Simulation summary

## β-N₄Si₃, (Si_N–Ge_Si) defect complex, charge +2, spin 1/2, on the N site with 3 Si at a mean 1.74 Å, about Cs symmetry, nucleus: N with 3 Si at 1.74 to 1.75 Å, 2.74 Å from the atom with the most spin, mean of 2 alike
r²SCAN on HSE06 geometries results
¹⁴N quadrupole coupling constant e²qQ/h: -2.06 MHz
Voronoi spin population of the atom: 0.073 electrons

## sinoite (N₂OSi₂), (O_N–Al_Si) defect complex, charge -1, spin 1/2, about C1 symmetry, nucleus: N with 3 Si at 1.72 to 1.74 Å, 1.74 Å from the atom with the most spin
r²SCAN on HSE06 geometries results
remark: this charge is never the stable one
¹⁴N quadrupole coupling constant e²qQ/h: -2.02 MHz
Voronoi spin population of the atom: 0.065 electrons

## alpha-GaN, (Mn_Ga–Cd_Ga) defect complex, charge -1, spin 2, about Cs symmetry, nucleus: N with 1 Mn at 1.87 Å, 2 Ga at 1.90 Å and 1 Cd at 2.22 Å, 1.87 Å from the atom with the most spin
HSE06 results
remark: the sign means little, as η is near 1
¹⁴N quadrupole coupling constant e²qQ/h: 1.29 MHz
asymmetry parameter η: 0.95

## BN in F-43m, C on B's site next to S on N's site, charge +1, spin 1/2, about C3v symmetry, nucleus: N with 4 B at 1.53 to 1.58 Å, 4.39 Å from the atom with the most spin, mean of 3 alike
PBEsol on HSE06 geometries results
remark: the sign means little, as η is near 1
¹⁴N quadrupole coupling constant e²qQ/h: 0.39 MHz

## 2H-AlN, Sn_Al center, charge 0, spin 1/2, about Cs symmetry, nucleus: N with 3 Al at 1.85 to 1.88 Å and 1 Sn at 2.16 Å, 2.16 Å from the atom with the most spin, mean of 3 alike
r²SCAN on HSE06 geometries results
remark: this charge is never the stable one
¹⁴N quadrupole coupling constant e²qQ/h: 1.07 MHz
Voronoi spin population of the atom: 0.155 electrons